DFT results

Calculations on a polycrystalline RhAl conductor line in the CsCl structure with a 1 nm nonconducting liner (trench twice as deep as wide, 295 K, diffuse walls, grains as long as the conductor is wide) with r2SCAN + a Boltzmann-Landauer line model (remark: not checked against measurements; some of the line model's inputs missed their lab checks; the comparison may favor copper; the grain boundaries' resistance may not be converged) yield a ratio of its resistance to that of a Cu line with a 2 nm liner (10 nm wide trench) of 4.41, a ratio of its resistance to that of a Cu line with a 2 nm liner (20 nm wide trench) of 5.39 and a ratio of its resistance to that of a Cu line with a 2 nm liner (50 nm wide trench) of 4.97.